Y3Sc2SiTe5 in C2/m | rev-vdW-DF2 | electronic DOS in a window of about ±0.4 eV centered on the Fermi energy 0.302 states/eV per atom
Ir4Cu in I4/m, Ag substituting for Ir, 6.25% Ag | HSE06 (remark: doubtful: the k-mesh, or the interpolation on it, may be too coarse) | electronic DOS in a window of about ±0.4 eV centered on the Fermi energy 0.584 states/eV per atom
ScZnSn in Pnma | r2SCAN+SOC | electronic DOS in a window of about ±0.4 eV centered on the Fermi energy 0.497 states/eV per atom
V5W3Pd4 in I4mm | r²SCAN | electronic DOS in a window of about ±0.4 eV centered on the Fermi energy 0.764 states/eV per atom | maximum phonon frequency at Γ (simulation cell) 324.2 cm-1 | excess enthalpy over a mechanical mixture of P4/nmm V2Pd and P4/nmm W2Pd 35.71 meV per atom